DFT results

## niobium disulfide(001) surface in I4<sub>1</sub>/amd, 4.8 Å film
RPBE results
work function Φ: 4.79 eV

## niobium tungsten silicide NbWSi<sub>4</sub> in C2/m, hafnium substitutional on niobium (HfNb), under -3% of biaxial strain in the (001) plane ({101} on the underlying tetragonal axes), 16.7% Hf
PBE results
near-Fermi-level density of states (DOS, window half-width ≈ 0.4 eV): 0.249 states/eV per atom

## Pb2SnSe3 in P-3m1, (11-20) surface, 10.7 Å film
LDA results
remark: doubtful: it includes the strain energy of another functional's geometry
γ<sub>surf</sub>: 0.58 J m-2

## GeSi2N4 in Pm, Ga substituting for Ge (site 2 of 2), 1 in 4
PBE results
a: 7.826 angstrom
unit-cell parameter b: 2.990 angstrom
lattice parameter c: 7.834 angstrom
average nearest-neighbor distance at the 4-coordinate dopant site: 1.873 angstrom
relative change in mean atomic volume: 0.909 %

## InGa2AsSb2 in P3m1, neutral Sb-on-As antisite, 24-atom cell
PBEsol results
average outward breathing displacement of the defect's nearest neighbours: 0.119 angstrom
maximum host-atom displacement: 0.173 angstrom

## Ni<sub>4</sub>GeSi, (010)-oriented film, about 10 Å thick (on the ordered crystal's own axes)
PBE results
work function Φ: 4.30 eV

## GaAl2As3 in Imm2, neutral Al vacancy, 30-atom cell, from the pure elements
PBEsol results
formation enthalpy: 3.92 eV

## CsCl-type TiFe
PBE results
near-Fermi-level density of states (DOS, window half-width ≈ 0.2 eV): 0.295 states/eV per atom
avg. Fermi velocity v<sub>F</sub>: 4.696 10⁵ m/s

## vanadium tantalum niobium oxide V<sub>2</sub>TaNbO<sub>8</sub> in Pmm2
PBEsol results
formation energy: -2.51 eV per atom

## HfSiC<sub>2</sub> in Cm, scandium substitutional on hafnium (ScHf) (site 1 of 2), under -1.5% of biaxial strain in the (11-20) plane (on the ordered crystal's own axes), 1 in 8
PBE results
a: 5.685 angstrom
unit-cell parameter b: 3.365 angstrom
lattice parameter c: 10.87 angstrom
average nearest-neighbor distance at the 4-coordinate dopant site: 2.148 angstrom
relative change in mean atomic volume: -0.161 %

## C14 zirconium dialuminide in P6<sub>3</sub>/mmc, neutral zirconium vacancy (VZr), 36-atom cell
LDA results
near-Fermi-level density of states (DOS, window half-width ≈ 0.4 eV): 0.372 states/eV per atom

## indium gallium aluminum nitride InGa<sub>2</sub>Al<sub>3</sub>N<sub>6</sub> in Cm, neutral oxygen interstitial defect (O<sub>i</sub>), 36-atom cell, from the pure elements
SevenNet-0 (machine-learned potential) results
formation enthalpy: 1.29 eV

## CaPbTe2, (11-20) film, about 9 Å thick ({110} on the underlying cubic axes)
PBEsol results
valence band maximum below the vacuum level: 4.72 eV

## Ga2TeSe, sheet
r2SCAN+rVV10 results
remark: doubtful
valence band maximum below the vacuum level: 5.40 eV

## MoSeTe in Cm
PBE+D3(BJ) results
harmonic mean of the directional hole effective masses: 1.456 mₑ

## Zn<sub>5</sub>S<sub>2</sub>Se<sub>2</sub>Te(100) surface in I-4m2, 6.1 Å film
PBE results
γ<sub>surf</sub>: 0.34 J m-2